Calculated properties

tetragonal CaIn5Pb2 (space group P4/mmm)
functional: DFT-PBEsol
bulk modulus: 43 GPa

orthorhombic TiTaO4 (space group Pmn21)
functional: DFT (r2SCAN)
bulk modulus: 197 GPa